Computed values

The (110) facet of tetragonal In4MgSr5 [P4/mmm] (5.7 Å thick film) was studied in r2SCAN, where its workfunction equals 2.64 eV. Within r2SCAN, a slab cut parallel to the (100) plane of Pd2PtCo3 (thickness: approx. 11 Å, indexing: ordered cell, substitution: Ni for outermost Pd) is found to have a workfunction of 4.49 eV. The (11-20) surface of TaMoN2 [P-6m2] (4.3 Å film) was studied in BEEF-vdW, where its workfunction equals 4.09 eV. Within PBEsol, the (100) facet of tetragonal Ti2ZrScP2 [I4mm] (7.3 Å thick film) is found to have a workfunction of 3.67 eV. The (110) facet of cubic GaCoTaLi [F-43m] (6.2 Å thick film) was studied in PBEsol, where its workfunction equals 3.62 eV. Within LDA, the (11-20) facet of rhombohedral MoTi3C3N [R3m] (4.5 Å thick film) is found to have a workfunction of 4.29 eV. The (110) surface of Y5Ir4Ni [P4/mmm] (9.4 Å film) was studied in BLYP, where its workfunction equals 2.61 eV. The (11-20) facet of trigonal Al2MnMo3C2 [P3m1] (7.4 Å thick film) was studied in r2SCAN (remark: doubtful), where its workfunction equals 3.99 eV. The (10-10) surface of NbV2 [P63/mmc] (4.4 Å film) was studied in HSE12s, where its workfunction equals 4.03 eV. A (110) film of HfTiCu (about 11 Å thick, with Au for the outermost Cu) was studied in optPBE-vdW, where its workfunction equals 4.29 eV. Within r2SCAN, As substituting for Se in a sheet of Sn3S4Se2 (16.7% As) (remark: doubtful) is found to have a workfunction of 6.28 eV. Within LDA, the (100) facet of monoclinic MoW6 [C2/m] (9.0 Å thick film) is found to have a workfunction of 4.50 eV. Within PBEsol, a slab cut parallel to the (010) plane of Rh3ScY2 (~14 Å thick ({110} of the parent cubic lattice), outermost Rh replaced by Pt) is found to have a workfunction of 3.36 eV. A 2D sheet of rhombohedral TaZr2Se6 [R-3] (layer number N = 1) was studied in rVV10, where its workfunction equals 5.12 eV. Within rVV10, a 2D sheet of monoclinic VZr2Te6 [C2/m] (2-layer) is found to have a workfunction of 5.17 eV. Within r2SCAN, the (11-20) facet of trigonal Sn2V4Nb3 [P-3m1] (4.5 Å thick film) is found to have a workfunction of 4.16 eV. The (110) surface of Ti2Nb3N5 [I4/mmm] (8.6 Å film) was studied in r2SCAN, where its workfunction equals 2.80 eV. Within r2SCAN, the (100) facet of tetragonal FeRuTi6 [I4/mmm] (4.2 Å thick film) is found to have a workfunction of 4.09 eV. Within r2SCAN, a slab cut parallel to the (10-10) plane of Pt2Fe (thickness of about 13 Å, with substitution of the outermost Fe by Cr) is found to have a workfunction of 5.02 eV. Within SG4, the (10-11) facet of hexagonal Ti [P6/mmm] (11.4 Å thick film) is found to have a workfunction of 3.92 eV. Experimentally, Ti (P63/mmc) has a work function of 4.14 eV (mean of literature values, contact potential). Within HSEsol, the (001) facet of tetragonal RhCa2N2 [I4/mmm] (12.2 Å thick film) is found to have a workfunction of 2.54 eV. Within rVV10, the (0001) surface of MoPd2 [R-3m] (20.2 Å film) is found to have a workfunction of 4.56 eV. Within PBEsol, the (001) facet of orthorhombic CrW2 [Cmcm] (4.3 Å thick film) is found to have a workfunction of 4.70 eV. The (0001) facet of rhombohedral GaSb [R-3m] (14.2 Å thick film) was studied in r2SCAN, where its workfunction equals 5.01 eV. As measured, GaSb (cubic, F-43m) has a work function of 4.76 eV (300 K).